| Crystal | Space group | Method | Result |
|---|---|---|---|
| hexagonal K2Na4BiSb | P-6m2 | r²SCAN + SOC | r2SCAN band gap with spin-orbit coupling 0.16 eV |
| hexagonal Mg2PtAl3 | P6_3/mmc | r2SCAN | reflectance at 450 nm 63 %; reflectance at 550 nm 64 %; reflectance at 633 nm 60 %; reflectance at 650 nm 58 % |